DFT results

an isolated pair of neutral S and Ga atoms, lowest electronic state found, relative to the separate atoms; scalar-relativistic CCSD(T) (remark: not checked against measurements); interaction energy (1.8 Å apart) -2.497 eV; interaction energy (2 Å apart) -3.437 eV